Calculated properties

Crystal & Space group & Method & Enthalpy of mixing ΔH$_{mix}$ with respect to pure Fd-3m carbon and Fd-3m silicon [meV/atom] \\
\hline
3C-SiC & F-43m & PET-OMat-S (machine-learned potential) & -267.2 \\